Computed values

Within PBEsol, Mg$_{2}$Rb$_{2}$PAs (space group P4mm) is found to have an elastic modulus C$_{13}$ of 15.09 GPa, an elastic modulus C$_{33}$ of 34.74 GPa, an elastic modulus C$_{44}$ of 12.97 GPa, a ν$_{H}$ of 0.220, a v$_{L}$ (polycrystal) of 3.932 km s⁻¹ and a speed of sound (shear waves, polycrystal) of 2.357 km s⁻¹. InAsO$_{2}$ (space group R$\bar{3}$m) was studied in PBEsol, where its elastic modulus C$_{13}$ equals 84.96 GPa, its elastic modulus C$_{33}$ equals 339.1 GPa, its elastic modulus C$_{44}$ equals 37.57 GPa, its ν$_{H}$ equals 0.330, its v$_{L}$ (polycrystal) equals 5.575 km s⁻¹ and its speed of sound (shear waves, polycrystal) equals 2.808 km s⁻¹. Cd$_{4}$S$_{2}$SeTe (space group I$\bar{4}$) was studied in PBEsol, where its elastic modulus C$_{13}$ equals 47.13 GPa, its elastic modulus C$_{33}$ equals 64.84 GPa, its elastic modulus C$_{44}$ equals 23.39 GPa, its ν$_{H}$ equals 0.363, its v$_{L}$ (polycrystal) equals 3.712 km s⁻¹ and its speed of sound (shear waves, polycrystal) equals 1.719 km s⁻¹. Within PBEsol, Cd$_{4}$CsP$_{2}$As (space group P4/mmm) is found to have an elastic modulus C$_{13}$ of 15.83 GPa, an elastic modulus C$_{33}$ of 41.84 GPa, an elastic modulus C$_{44}$ of 11.06 GPa, a ν$_{H}$ of 0.274, a v$_{L}$ (polycrystal) of 3.064 km s⁻¹ and a speed of sound (shear waves, polycrystal) of 1.710 km s⁻¹. VLiN$_{2}$ (space group I$\bar{4}$2d) was studied in HSE06, where its elastic modulus C$_{13}$ equals 77.07 GPa, its elastic modulus C$_{33}$ equals 166.5 GPa, its elastic modulus C$_{44}$ equals 70.06 GPa, its ν$_{H}$ equals 0.256, its v$_{L}$ (polycrystal) equals 7.228 km s⁻¹ and its speed of sound (shear waves, polycrystal) equals 4.140 km s⁻¹. KLiCdTe2 (space group I-4m2) was studied in PBEsol, where its elastic modulus C$_{13}$ equals 10.90 GPa, its elastic modulus C$_{33}$ equals 38.46 GPa, its elastic modulus C$_{44}$ equals 3.72 GPa, its ν$_{H}$ equals 0.328, its v$_{L}$ (polycrystal) equals 2.663 km s⁻¹ and its speed of sound (shear waves, polycrystal) equals 1.347 km s⁻¹. GaSr$_{2}$Ba (space group P4/mmm) was studied in HSE06, where its elastic modulus C$_{13}$ equals 8.94 GPa, its elastic modulus C$_{33}$ equals 25.35 GPa, its elastic modulus C$_{44}$ equals 9.27 GPa, its ν$_{H}$ equals 0.224, its v$_{L}$ (polycrystal) equals 2.843 km s⁻¹ and its speed of sound (shear waves, polycrystal) equals 1.695 km s⁻¹. ZrSi$_{2}$O$_{6}$ (space group P$\bar{3}$1m) was studied in PBEsol, where its elastic modulus C$_{13}$ equals 159.4 GPa, its elastic modulus C$_{33}$ equals 384.3 GPa, its elastic modulus C$_{44}$ equals 156.0 GPa, its ν$_{H}$ equals 0.265, its v$_{L}$ (polycrystal) equals 9.710 km s⁻¹ and its speed of sound (shear waves, polycrystal) equals 5.492 km s⁻¹.